monoclinic CdGeZn$_2$O$_4$ (P2/m, No. 10) / MACE-MPA-0 (machine-learned potential) (remark: without LO-TO splitting) / highest Γ-point phonon frequency 458 1/cm